Computed values

Calculations on a Ga atom (bonded to 4 O; 2.84 Å from the defect) at interstitial H (charge +1; as a hydroxyl; nearest metals In at 2.6 Å, In at 2.6 Å, In at 2.7 Å, Ga at 2.8 Å and Ga at 2.8 Å) in InGaZnO₄ in a low-density amorphous state at 5.53 g/cm³ with r²SCAN (remark: not checked against measurements; a learned potential made the glass; includes a lasting rearrangement of the glass; without the cell's charged background, about 0.2 eV higher per unit of positive charge; with the core hole its sign may differ) yield an initial-state Ga 1s core-level shift (CLS) from the mean Ga binding energy in the defect-free film of 0.39 eV and an initial-state Ga 1s core-level shift (CLS) from the same atom's binding energy in the pristine structure of -0.14 eV. With r2SCAN+rVV10, we obtain for the reaction Si3H8(g) → Si2H5* + SiH3* (dissociative adsorption) at the two atoms of the upper terrace's last dimer (bare Si and bare Si) on otherwise H-terminated Si(001)-(2×1) with rebonded SB steps (surface supercell of 4.73 nm²) (remark: this method missed its lab check on barriers) an activation energy from the adsorbed state of 0.48 eV, a ΔETS with reactants at infinite separation as reference of 0.03 eV, a barrier for the reverse reaction of 2.64 eV and a ΔE‡_overall, largest rise from any state to a subsequent one of 0.48 eV. With B2GP-PLYP-D3(BJ)//ωB97X-D3(BJ), we obtain for the gas-phase dissociation Mo(EtCp)2 → Mo(EtCp) + EtCp (remark: not checked against measurements) a ΔE_diss(0 K) of 5.82 eV. With r2SCAN+rVV10, we obtain for a free-standing (011) film of 8 cation layers cut from polar orthorhombic (Pca21) HfO2 (polar axis c, with 1 × (O²⁻ added on the positive face and O²⁻ taken off on the negative face) per 37 Å² cell) (remark: not checked against measurements; includes the effect of the field from its faces' net charge; it may have no barrier to the lower form; only metastable) a surface excess stress per side of the slab, parallel to the 5.22 Å cell axis (negative if compressive) of -2.29 N/m, a half the slab's total excess 2D stress perpendicular to the 5.22 Å lattice vector (tensile positive) of 6.00 N/m and an unsigned excess shear stress τ per film face along the cell's 5.22 Å side of 0.04 N/m. Calculations on the reaction 3/2 RuSi(s) + SiH3Cl(g) → 3/4 Ru2Si3(s) + 1/4 SiCl4(g) + 3/2 H2(g) with rev-vdW-DF2 (remark: not checked against measurements) yield an electronic energy change of the reaction, ΔE of -0.65 eV, a reaction free energy at 200 °C with each gas at 1 bar of -0.96 eV, a reaction free energy at 300 °C with each gas at 1 bar of -1.01 eV and a reaction free energy at 400 °C with each gas at 1 bar of -1.07 eV. Calculations on a C atom (in C7H6O; bonded to H and 2 C; one of 5 alike) of reacted benzaldehyde (inserted into a surface Si-O bond) on dried amorphous SiO2, with strained, exposed Si and 1.4 free OH per nm² (coverage 0.69 per nm²) with HSE06 ΔSCF on r2SCAN+rVV10 geometries (remark: not checked against measurements; one small patch, and a learned potential made the glass; the surface is metastable, as it has a lower form; other products may be lower) yield a core-level C 1s binding-energy shift (relative to C bonded to H and 2 C in gaseous benzaldehyde, 1.39 and 1.39 Å from its heavy neighbours) of -0.99 eV. With optB88-vdW//rev-vdW-DF2, we obtain for SiH2I2 adsorbed on Si-terminated ZrSi2(021) (axes c < a < b) (remark: the same calculation in rev-vdW-DF2 missed its lab check on binding energies; some starts fell apart, so it may be short-lived) a harmonic Gibbs free energy of adsorption at 10 Pa and 200 °C of 0.55 eV, a harmonic Gibbs free energy of adsorption at 10 Pa and 300 °C of 0.80 eV and a harmonic Gibbs free energy of adsorption at 10 Pa and 400 °C of 1.05 eV. With ωB97M-V//ωB97X-D3(BJ), we obtain for the dissociation of gas-phase SbCl₅⁺ into SbCl₄⁺ and Cl (remark: not checked against measurements) an energy change on dissociation at 0 K of 0.18 eV. Calculations on (Mg, Ta)-codoped w-AlN with Mg on 25% and Ta on 12.5% of cation sites ((0001) film, +1% biaxial strain, Al₃₀Mg₁₂Ta₆N₄₈ SQS cell, homogeneous polarization switching via the h-BN-like structure) with r2SCAN+rVV10 yield a cell volume per cation at the saddle point of 20.19 Å^3, a c/a ratio in the transition-state geometry of 1.359 and a calculated band gap (at the transition state) of 0.95 eV. Calculations on an isolated pair of neutral Se and Sn atoms (lowest electronic state found, spin-unrestricted) with scalar-relativistic r2SCAN yield a net unpaired electron count at an internuclear distance of 0.8 Å of 0.00, a net unpaired electron count at an internuclear distance of 0.9 Å of 0.00, a net unpaired electron count at an internuclear distance of 1 Å of 0.00, a net unpaired electron count at an internuclear distance of 1.1 Å of 0.00, a net unpaired electron count at an internuclear distance of 1.2 Å of 0.00 and a net unpaired electron count at an internuclear distance of 1.3 Å of 0.00. Calculations on the etch step (*N)2(*NH)SiF + H2O(g) → (*N)2SiF(OH)···*NH2 (H2O adding across the Si-N back bond (to *NH)) on β-Si₃N₄(0001) surface with 6.0 NH₂ and 6.0 NH groups per nm² (cell area 1.50 nm²) with transition-state theory on rev-vdW-DF2//r2SCAN+rVV10 (remark: r2SCAN+rVV10 missed its lab check on barriers) yield a lg(r/s⁻¹) per free surface site at 25 °C, starting from the gas at a pressure of 1 Torr of -19.0, a lg(r/s⁻¹) per free surface site at 250 °C, starting from the gas at a pressure of 1 Torr of -10.2, a lg(r/s⁻¹) per free surface site at 600 °C, starting from the gas at a pressure of 1 Torr of -5.4, a base-10 logarithm of the forward rate constant in s⁻¹ at 25 °C, with the adsorbed state as the initial state of -15.1, a base-10 logarithm of the forward rate constant in s⁻¹ at 250 °C, with the adsorbed state as the initial state of -4.0 and a base-10 logarithm of the forward rate constant in s⁻¹ at 600 °C, with the adsorbed state as the initial state of 1.9. With HSE06 on r2SCAN+rVV10 geometries, we obtain for a slab model of the monoclinic Hf₀.₅Zr₀.₅O₂ (100) surface (P21/c, free-standing, 6 cation layers) (alternating Hf and Zr planes, 1 HCl adsorbed per 27 Å² cell on each surface) (remark: not checked against measurements; sensitive to the arrangement of H) an absolute electrostatic potential energy difference between the vacuum regions on either side of the slab of 0.05 eV and an ionisation energy change ΔIE from the bare film (bulk band-edge reference, two-face average) of 0.91 eV. Calculations on the gas-phase electron–Nb(O)H collision process yielding the NbO⁺ fragment ion, a neutral H atom and 2 free electrons with CCSD(T)//ωB97X-D3(BJ) (remark: not checked against measurements; some of this molecule's thresholds have a large triples correction) yield a 0 K thermochemical limit for the reaction of 9.89 eV. Calculations on Ti_Al in wurtzite AlN (charge-state-specific ground-state geometry) with HSE (remark: not checked against measurements) yield an acceptor ionization energy (0/−1) of 4.93 eV, a pressure coefficient of the (0/-1) transition level relative to the valence band maximum of 16 meV/GPa and a rate of change with pressure of EC − ET for the (0/-1) level of 28 meV/GPa. Calculations on the reaction InMe3 → InMe2* + Me* (InMe3 = trimethylindium) on TiN (100), bare (1.16 nm² supercell, gas pressure 10 Pa) with transition-state theory on rev-vdW-DF2//r2SCAN+rVV10 (remark: this method missed its lab check on sticking probabilities; a structure isn't fully relaxed) yield an Arrhenius activation energy Ea with the adsorbed state as initial state, T = 250 °C of 0.62 eV, a decadic logarithm of the rate coefficient in s⁻¹ for reaction out of the adsorbed state at 250 °C of 7.0, a log10 of the rate constant of the reverse reaction in s⁻¹ at 250 °C of 9.9 and a log₁₀ of the forward reaction rate per surface site (s⁻¹) at 250 °C, back reaction ignored of 3.1. Calculations on a Zn atom (with a share of the trapped electrons; neighbours O at 2.01, 2.04 and 2.08 Å; nearest metal Zn at 2.50 Å; 1.87 Å from the defect) at an O vacancy holding one H (charge -1; as H on metal; the missing O was bonded to 4 Zn; nearest metals Zn at 1.6 Å, Zn at 1.8 Å, Zn at 1.9 Å, Zn at 2.1 Å and Zn at 2.9 Å) in amorphous Ga-Zn oxide (Ga:Zn = 1:2) with r2SCAN ΔSCF (remark: not checked against measurements; a learned potential made the glass; it may ionize in a larger cell; metals trap two of the electrons, and in HSE06 such forms are almost never as stable as charge +1; without the cell's charged background, about 0.2 eV higher per unit of positive charge) yield a ΔBE(Zn 2p) relative to the Zn mean in the defect-free film of -0.27 eV. Calculations on the reaction NH* → H* + N* on N-terminated ε-TaN(10-11) with harmonic transition-state theory on RPBE//rev-vdW-DF2 yield a log10 of the forward rate constant in s⁻¹ at 200 °C of -2.9, a log10 of the forward rate constant in s⁻¹ at 300 °C of -0.2, a log10 of the forward rate constant in s⁻¹ at 400 °C of 1.8 and a common logarithm of the rate constant of the back reaction in s⁻¹ per site, at 300 °C and unit coverages of -1.0. With r2SCAN + T-matrix and Boltzmann transport, we obtain for interstitial Li in α-Al2O3 (space group R-3c) (charge +1, no free-carrier scattering, 1e20 defects/cm³) (remark: this method missed its lab check on dopants that give free carriers; the defect's scattering is probably a little low) a κ_lat perpendicular to c at 300 K of 36.0 W/(m K) and a κL ∥ c at 300 K of 37.2 W/(m K). With HISS, we obtain for amorphous indium zinc oxide (1:3 In:Zn) with one O replaced by N (O site with nearest neighbors before doping at 1.95, 2.00, 2.03 Å (Zn) and 2.05 Å (In), EC − EF = 0, energies referred to ½N₂ and ½O₂) (remark: a learned potential made the glass; not checked against measurements, and a related check on crystals missed; a single hole may be bound too weakly; one site in one model) a formation energy of the defect in the 0 charge state of 5.07 eV. Calculations on an adlayer of MoCp on Mo(321) (A = 1.67 nm²) with RPBE//rev-vdW-DF2 (remark: not checked against measurements; at best metastable in rev-vdW-DF2; a forced packing, past saturation) yield an E_form per adsorbate (mean, 5.4 nm⁻², reference states Mo(s), CH₄(g), H₂(g)) of 7.97 eV. With PBEsol + Landauer transport, we obtain for the hcp Ru(0001) / 7.3 Cl atoms per nm² / CsCl-type NiAl(110) junction (listed from the bottom up, matched at 13:7 surface cells, strained by up to 1.1%, close-packed rows parallel) (remark: the same calculation in r2SCAN missed its lab check on sharp joins of pure metals; an idealized interface; a lower structure may exist) a specific resistance of 2.37 fΩ m², a mean reflection coefficient for electrons arriving from the bottom Ru layer of 81.1 %, a R̄ for electrons incident from the upper NiAl of 69.3 % and a G/A (Landauer) of 0.3175 ×10¹⁵ S/m². With r2SCAN+rVV10, we obtain for monoclinic P21/c ZrO₂ with 6.25% cation-site Gd doping and 1.56% of O sites vacant for charge compensation (-3% biaxial strain relative to the polar phase's (001) plane, lowest-energy orientation for this phase, one Zr₃₀Gd₂O₆₃ SQS cell) (remark: the monoclinic phase is strongly distorted) a Z*(Gd), mean of 3.99 e, a Z*(Zr), mean of 5.28 e and a Z*(O), mean of -2.64 e. Calculations on the reaction Ru(EtCp)(dmpd)(g) + 4 H2(g) → Ru(s) + 7 C2H4(g) (dmpd: 2,4-dimethylpentadienyl) with rev-vdW-DF2 (remark: this method missed its lab check, putting depositions too far uphill) yield an electronic energy change of the reaction, ΔE of 2.35 eV, a reaction free energy at 200 °C with each gas at 1 bar of 0.28 eV, a reaction free energy at 300 °C with each gas at 1 bar of -0.22 eV and a reaction free energy at 400 °C with each gas at 1 bar of -0.69 eV. Calculations on the etch step *Ga + *OH + HCl(g) → *Ga-Cl + H2O(g) (HCl turning OH into H2O) on GaN(0001) with every outermost Ga singly capped (OH:H₂O = 3:1) (cell area 1.05 nm²) with HSE06-D3(BJ)//r2SCAN+rVV10 (remark: not checked against measurements; the polar slab has an unscreened field; the surface is metastable, as it has a lower form) yield a reaction energy from the separated reactants to the separated products, at the best site found of -0.72 eV. Calculations on the gas-phase silylation Mo((CH3)3CN)2(N(CH3)2)2 + Si2H6 → Mo((CH3)3CN)2(N(CH3)2)(SiH3) + SiH3N(CH3)2 with ωB97X-D3(BJ) yield a distance between the newly bonded Mo and Si atoms in the first product of 2.52 angstrom, a Mayer bond index for the Mo-Si bond formed in the first product of 0.92, a q_Hirshfeld(Mo) in product 1 of 0.61 e, a Si-N distance (new bond, second product) of 1.72 angstrom, a Si-N Mayer BO (bond formed, product 2) of 1.11 and a net charge on Si in the second product from Hirshfeld population analysis of 0.34 e. With rev-vdW-DF2, we obtain for the dissociation of adsorbed CF₃C(O)O into adsorbed CF₃CO and O on Ir(211) (remark: this method missed its lab check) a forward barrier Ea,fwd, referenced to the adsorbed reactant of 1.19 eV. Calculations on the reaction Si-C + NH3 → Si-NH2 + H-C of one molecule with one Si-C bond in a-SiCN:H (21 at.% H, Si₄₆N₃₂C₂₆H₂₈) (at a typical Si–C linkage of 1.9 Å, target Si bonded to 2 N and 2 C, leaving C to 2 H and 2 Si, with Si–C–X angles of 107°, 110° and 112°) with r2SCAN+rVV10 (remark: this method missed its lab check on reaction energies; the glass is a bond-switching model; this glass's gap and easiest reactions may be those of defects) yield a Gibbs free energy of reaction at 25 °C with each gas at 1 bar of 1.06 eV, a Gibbs free energy of reaction at 400 °C with each gas at 1 bar of 1.71 eV and a Gibbs free energy of reaction at 900 °C with each gas at 1 bar of 2.54 eV. With PBE0-D3(BJ)//ωB97X-D3(BJ), we obtain for the gas-phase ion-pair formation e⁻ + GeCl2(SMe2) → GeCl(SMe2)⁺ + Cl⁻ + e⁻ (remark: not checked against measurements) a 0 K thermochemical limit for the reaction of 6.78 eV. Calculations on Cᵢ in Rh (space group Fm3̄m, no. 225) (in equilibrium with CH₄ and H₂ at 1 bar each, compound phases excluded) with PBEsol on rescaled r2SCAN geometries (remark: the same calculation in r2SCAN missed its lab check on heats of solution) yield a log₁₀ ceq (dissolved C atoms per host atom, T = 100 °C) of -20.0, a log₁₀ ceq (dissolved C atoms per host atom, T = 400 °C) of -8.7 and a log₁₀ ceq (dissolved C atoms per host atom, T = 800 °C) of -3.3. With scalar-relativistic Hartree-Fock, we obtain for an isolated pair of neutral He and Be atoms (lowest electronic state found, relative to the separate atoms) (remark: not checked against measurements) a two-body interaction energy at 0.25 Å separation of 183.0 eV, a two-body interaction energy at 0.3 Å separation of 133.1 eV, a two-body interaction energy at 0.35 Å separation of 98.81 eV, a two-body interaction energy at 0.4 Å separation of 74.21 eV, a two-body interaction energy at 0.45 Å separation of 56.03 eV and a two-body interaction energy at 0.5 Å separation of 42.54 eV. Calculations on CH₃N(CH₃)CH₂CHN(CH₃)CH₃_ads → CH₃N(CH₃)CH₂CHN(CH₂)CH₃_ads + H_ads on silicon-terminated NiSi₂(111) with harmonic transition-state theory on RPBE//rev-vdW-DF2 yield a log10 of the forward rate constant in s⁻¹ at 200 °C of 2.4, a log10 of the forward rate constant in s⁻¹ at 300 °C of 4.2, a log10 of the forward rate constant in s⁻¹ at 400 °C of 5.5 and a common logarithm of the rate constant of the back reaction in s⁻¹ per site, at 300 °C and unit coverages of 4.2. Calculations on the reaction Hf(NMe2)4 → C8H23HfN4* + H* (by C-H scission; Hf(NMe2)4 = tetrakis(dimethylamido)hafnium) at a full inhibitor layer of butanethiol (bound by BuSH → C4H9S* + ½ H2; 5.6 per nm²), less one molecule per cell, on clean (110) facet of Cu (supercell area of 1.08 nm²) with rev-vdW-DF2//r2SCAN+rVV10 (remark: not checked against measurements; a product has no bond to the surface, and might desorb; the inhibitors move aside, over an unknown barrier) yield a reaction energy from the separated reactants to the adsorbed products of 1.16 eV.